Computed values

HSE06 ΔSCF on r2SCAN geometries gives an O atom (neighbours Ga at 1.93 Å (which has 5 O), In at 2.02 Å (4 O), In at 2.11 Å (5 O); 3.42 Å from the defect) at interstitial H (charge -1; as H on metal; nearest metals In at 1.8 Å, In at 2.0 Å, Ga at 2.8 Å, Ga at 2.8 Å and In at 3.2 Å) in a-In-Ga-O (cation ratio In:Ga = 1:5) (remark: not checked against measurements; a learned potential made the glass; usually not the lowest form at this charge; includes a lasting rearrangement of the glass; without the cell's charged background, about 0.2 eV higher per unit of positive charge) an O 1s binding energy relative to the average for oxygen in the defect-free film of -0.58 eV. HSE06 ΔSCF on r2SCAN geometries gives an O atom (neighbours Ga at 1.83 Å (which has 4 O), Ga at 1.85 Å (4 O), Zn at 2.05 Å (4 O)) in a-Ga-Zn-O (cation ratio Ga:Zn = 1:1) (pristine, quenched model 3) (remark: not checked against measurements; a learned potential made the glass) an O 1s binding energy relative to the average for oxygen in the defect-free film of -0.13 eV. PBEsol ΔSCF on HSE06 geometries predicts that an O atom (bonded to 3 Al at 1.81 to 1.88 Å; 0.6 Å into the amorphous Al2O3 from the interface) in a stack of amorphous Al2O3 on amorphous InGaZnO4 (remark: atoms' shifts narrowly missed their lab check; one small model of the interface) has an O 1s chemical shift from the average binding energy in the bulk-like region of the amorphous Al2O3 of -0.30 eV, an initial-state shift ΔEB of the O 1s level relative to its mean in the interior of the amorphous Al2O3 of -0.01 eV and a final-state (relaxation) component of the O 1s chemical shift referenced to the mean peak position inside the amorphous Al2O3 of -0.29 eV. r2SCAN ΔSCF on r2SCAN+rVV10 geometries predicts that an O atom (in C4H11O3Ti; bonded to C and Ti, and to Ti of the surface) of the adsorbed product of the step O-Ti(OEt)3* + H2O → O-Ti(OH)(OEt)2* + EtOH (earlier: Ti(OEt)4 monomer binds at O-H and loses OEt as EtOH) on hydroxyl-covered anatase TiO2(001) with a terminal OH density of 4.7 × 10¹⁴ cm⁻² (adsorbed at a surface density of 0.78 × 10¹⁴ per cm²) (remark: not checked against measurements; the real surface's full reconstruction is left out; the product may have lower forms) has a core-level O 1s binding-energy shift (relative to O bonded to C and Ti in gaseous Ti(OEt)4) of 0.44 eV, an initial-state part of the O 1s shift (relative to O bonded to C and Ti in gaseous Ti(OEt)4) of 1.78 eV and a final-state (screening) part of the O 1s shift (relative to O bonded to C and Ti in gaseous Ti(OEt)4) of -1.34 eV. r2SCAN ΔSCF on HSE06 geometries gives an O atom (bonded to 3 Al at 1.71 to 1.89 Å; 1.8 Å into the amorphous Al2O3 from the interface) in a stack of Al2O3 on GaSb(001) (Ga-term.) (remark: atoms' shifts narrowly missed their lab check; one small model of the interface) an O 1s chemical shift from the average binding energy in the bulk-like region of the amorphous Al2O3 of -0.98 eV. HSE06 ΔSCF gives an O atom (bonded to 1 H at 0.97 Å, 1 Zn at 2.01 Å and 1 In at 2.10 Å; bonded to the added H; 6.7 Å into the amorphous InGaZnO4 from the interface) at interstitial H (charge +1; 6.8 Å into the amorphous InGaZnO4 from the interface) in a stack of a-HfO2 on a-InGaZnO4 (remark: atoms' shifts narrowly missed their lab check; one small model of the interface) a ΔEB(O 1s) referenced to the average line position inside the a-InGaZnO4 layer without the defect of 1.41 eV. HSE06 ΔSCF on r2SCAN geometries predicts that an O atom (neighbours In at 2.04 Å (which has 6 O), In at 2.05 Å (5 O), In at 2.11 Å (5 O)) in amorphous In-Zn oxide (In:Zn = 2:1) (defect-free, quenched sample 8) (remark: not checked against measurements; a learned potential made the glass) has an O 1s binding energy relative to the average for oxygen in the defect-free film of -0.34 eV. r2SCAN ΔSCF gives an O atom (neighbours Zn at 1.92 Å (which has 5 O), Zn at 1.94 Å (4 O), Ga at 1.95 Å (4 O), Zn at 2.02 Å (4 O); 3.64 Å from the defect) at interstitial H (charge -1; as H on metal; nearest metals Zn at 1.6 Å, Ga at 1.7 Å, Ga at 3.1 Å, Zn at 3.2 Å and Zn at 3.4 Å) in amorphous Ga-Zn oxide (Ga:Zn = 1:5) (remark: not checked against measurements; a learned potential made the glass; usually not the lowest form at this charge; without the cell's charged background, about 0.2 eV higher per unit of positive charge) an O 1s binding energy relative to the average for oxygen in the defect-free film of -0.05 eV. HSE06 ΔSCF predicts that an O atom (bonded to 2 Si at 1.66 Å with an angle of 162°; 3.0 Å from the defect's centre; 2.7 Å into the amorphous SiO2 from the SiO2/HfO2 interface nearest the channel's lower face) at a Si dangling bond (backed by two Ge and one Si) with added OH (charge 0; 0.3 Å into the amorphous SiO2 from the Si0.75Ge0.25/SiO2 interface at the channel's lower face) in a stack of HfO2/SiO2 on Si0.75Ge0.25(001) strained to Si (remark: atoms' shifts narrowly missed their lab check; one small model of the interface; the alloy is an ordered stand-in) has an O 1s core-level shift relative to the mean binding energy inside the defect-free amorphous SiO2 on the channel's upper face of 0.34 eV. LAK ΔSCF on r2SCAN geometries predicts that an O atom (neighbours Ga at 1.88 Å (which has 4 O), In at 2.10 Å (6 O), In at 2.13 Å (4 O); 3.15 Å from the defect) at an O vacancy holding one H (charge -1; as H on metal; the missing O was bonded to 2 In and 2 Ga; nearest metals Ga at 2.3 Å, In at 2.3 Å, Ga at 2.5 Å, In at 2.7 Å and Ga at 2.8 Å) in a-In-Ga-O (cation ratio In:Ga = 1:1) (remark: not checked against measurements; a learned potential made the glass; it may ionize in a larger cell; metals trap two of the electrons, and in HSE06 such forms are almost never as stable as charge +1; without the cell's charged background, about 0.2 eV higher per unit of positive charge) has an O 1s binding energy relative to the average for oxygen in the defect-free film of -0.88 eV. r2SCAN ΔSCF on r2SCAN+rVV10 geometries gives an O atom (in C2H6AlO; bonded to C and Al; accepting an H bond from O) of the adsorbed product of the step O-AlMe2* + N2O → O-AlMe(OMe)* + N2 (earlier: AlMe3 monomer binds at O-H and loses Me as CH4) on α-cristobalite SiO2(101) surface with 4.9 single silanol groups per nm² (adsorbed at a surface density of 0.61 × 10¹⁴ per cm²) (remark: not checked against measurements; the product may have lower forms) an O 1s binding energy shift relative to O bonded to N in gas-phase N2O of -4.61 eV, an initial-state component of the O 1s binding energy shift with respect to O bound to N in gaseous N2O of -3.02 eV and an O 1s BE shift due to final-state effects, referenced to O bound to N in N2O vapor of -1.59 eV. r2SCAN ΔSCF gives an O atom (neighbours Ga at 1.88 Å (which has 4 O), Ga at 1.91 Å (4 O), Ga at 2.20 Å (5 O), Ga at 2.20 Å (6 O); 3.96 Å from the defect) at an O vacancy holding one H (charge +1; as H on metal; the missing O was bonded to 3 Ga; nearest metals Ga at 1.8 Å, Ga at 2.1 Å, Ga at 2.4 Å, Ga at 3.2 Å and Ga at 3.5 Å) in amorphous Ga2O3 (remark: not checked against measurements; a learned potential made the glass; without the cell's charged background, about 0.2 eV higher per unit of positive charge) an O 1s binding energy relative to the average for oxygen in the defect-free film of 0.39 eV. HSE06 ΔSCF on r2SCAN+rVV10 geometries gives an O atom (in C2F3O2; bonded to C, and to Cu of the surface) of reacted CF3COOH (split into C2F3O2 (on Cu) and H (on O)) on Cu2O(111) (clean surface) (adsorbed at a surface density of 0.81 × 10¹⁴ per cm²) (remark: not checked against measurements; another termination may be more stable; the surface is metastable, as it has a lower form; includes a rearrangement of the slab; other products may be lower) an O 1s binding energy shift relative to O bonded to C in gas-phase CF3COOH of -2.24 eV. HSE06 ΔSCF on r2SCAN geometries gives a vacancy of O next to interstitial H in HfSiO4 in I41/amd (charge -1, atom: O with 1 Si at 1.62 Å and 2 Hf at 2.24 to 2.32 Å, 4.1 Å from the defect) (remark: such values missed their lab check) a ΔEB(O 1s) relative to the perfect crystal of -0.78 eV. r2SCAN ΔSCF on HSE06 geometries predicts that an O atom (bonded to 2 Al at 1.70 to 1.76 Å with an angle of 145°; 4.4 Å from the defect's centre; 5.5 Å into the amorphous Al2O3 from the other interface) at an O vacancy (charge 0; 4.2 Å into the amorphous Al2O3 from the interface) in a stack of a-HfO2 on a-Al2O3 (remark: atoms' shifts narrowly missed their lab check; one small model of the interface; not converged with the cell's size) has an O 1s binding energy shift with respect to the same atom without the defect of 0.16 eV. PBEsol ΔSCF on r2SCAN+rVV10 geometries gives an O atom (in C4H10O3P; bonded to H and P; donating an H bond to O) of reacted BuPO3H2 (split into C4H10O3P (on Mo) and H (on O)) on (110) surface of molybdenum with a 2×1 superstructure of oxygen in threefold hollows at half-monolayer coverage (adsorbed at a surface density of 0.55 × 10¹⁴ per cm²) (remark: not checked against measurements; other products may be lower) a core-level O 1s binding-energy shift (relative to O bonded to H and P in gaseous BuPO3H2, after adding the adsorbate-free surface's work function) of -0.95 eV. PBEsol ΔSCF on r2SCAN geometries predicts that a N-on-O substitution paired with an Al-on-La substitution in hexagonal La2O3 in P-3m1 (charge -1, on the O site with 4 La at 2.37 to 2.45 Å, atom: O with 1 Al at 1.82 Å and 3 La at 2.52 to 2.61 Å, 1.8 Å from the defect) (remark: such values missed their lab check) has an O 1s binding energy shift with respect to the corresponding site in the pristine bulk of 0.12 eV and an O 1s XPS chemical shift vs. the mean of all oxygen sites in the defect-free crystal of 0.25 eV. HSE06 ΔSCF gives an O atom (bonded to 1 H at 1.04 Å and 2 Si at 1.74 to 1.79 Å; bonded to the added H; 0.4 Å into the amorphous SiO2 from the interface) at interstitial H (charge +1; 1.3 Å into the amorphous SiO2 from the interface) in a stack of SiO2-covered 4H-SiC(1-100) (remark: atoms' shifts narrowly missed their lab check; one small model of the interface) an O 1s binding energy shift with respect to the same atom without the defect of 2.87 eV. HSE06 ΔSCF on r2SCAN geometries gives a hydroxyl's O at an O vacancy holding two H (charge +2) in amorphous In-Ga-Zn oxide (In:Ga:Zn = 1:1:4) (remark: a learned potential made the glass; without the cell's charged background, about 0.2 eV higher per unit of positive charge; some sites aren't minima in HSE06) a mean O 1s core-level binding-energy shift over 6 sites (relative to the O mean in the defect-free film) of 1.45 eV, an O 1s binding energy minus its mean over O atoms in the defect-free film, lowest of 6 sites of 0.86 eV and an O 1s chemical shift with respect to the average O 1s binding energy in the defect-free film, highest of 6 sites of 1.99 eV. PBEsol ΔSCF on HSE06 geometries predicts that an O atom (bonded to 2 Si at 1.61 to 1.65 Å with an angle of 135°; 3.4 Å from the defect's centre; 1.4 Å into the amorphous SiO2 from the interface) at a Ge dangling bond (backed by two Si and one Ge) (charge -1; 0.7 Å into the Si0.25Ge0.75 from the interface) in a stack of SiO2 on relaxed Si0.25Ge0.75(001) (remark: atoms' shifts narrowly missed their lab check; one small model of the interface; the alloy is an ordered stand-in) has an O 1s binding energy shift with respect to the same atom without the defect of -0.64 eV, a contribution of initial-state effects to the oxygen 1s XPS shift compared with the same atom without the defect of -0.57 eV and a contribution of final-state screening to the oxygen 1s XPS shift compared with the same atom without the defect of -0.07 eV. PBEsol ΔSCF on r2SCAN geometries predicts that an interstitial Li atom paired with a Si-on-Hf substitution in baddeleyite-type HfO2 (charge -1, atom: O with 1 Si at 1.71 Å and 2 Hf at 2.06 to 2.12 Å, 1.7 Å from the defect) (remark: such values missed their lab check) has an O 1s binding energy shift with respect to the corresponding site in the pristine bulk of 0.36 eV and an O 1s XPS chemical shift vs. the mean of all oxygen sites in the defect-free crystal of 0.12 eV. HSE06 ΔSCF on r2SCAN geometries predicts that an O atom (of a hydroxyl; neighbours Ga at 2.00 Å (which has 5 O), In at 2.30 Å (6 O), In at 2.50 Å (5 O); H at 0.970 Å; 0.97 Å from the defect) at interstitial H (charge -1; as a hydroxyl; nearest metals Ga at 2.4 Å, In at 2.7 Å, In at 2.8 Å, Ga at 2.8 Å and In at 3.0 Å) in a-In-Ga-O (cation ratio In:Ga = 2:1) (remark: a learned potential made the glass; it may ionize in a larger cell; metals trap two of the electrons, and in HSE06 such forms are almost never as stable as charge +1; without the cell's charged background, about 0.2 eV higher per unit of positive charge) has an O 1s binding energy relative to the average for oxygen in the defect-free film of 1.41 eV. r2SCAN ΔSCF predicts that a hydroxyl's O at interstitial H (charge +1) in amorphous In-Ga-Zn-O (In:Ga:Zn = 2:2:1) (remark: a learned potential made the glass; without the cell's charged background, about 0.2 eV higher per unit of positive charge; some sites include a lasting rearrangement of the glass) has a mean O 1s core-level binding-energy shift over 33 sites (relative to the O mean in the defect-free film) of 1.37 eV, an O 1s binding energy minus its mean over O atoms in the defect-free film, lowest of 33 sites of 0.33 eV and an O 1s chemical shift with respect to the average O 1s binding energy in the defect-free film, highest of 33 sites of 2.24 eV. r2SCAN ΔSCF on HSE06 geometries predicts that an O atom (bonded to 2 Si at 1.61 to 1.65 Å with an angle of 148°; 2.2 Å from the defect's centre; 1.1 Å into the amorphous SiO2 from the Si/SiO2 interface at the channel's upper face) at an O vacancy (charge 0; 0.1 Å into the amorphous SiO2 from the Si/SiO2 interface at the channel's upper face) in a stack of ZrO2/SiO2 on Si(001) (remark: atoms' shifts narrowly missed their lab check; one small model of the interface) has an O 1s binding energy shift with respect to the same atom without the defect of -0.08 eV.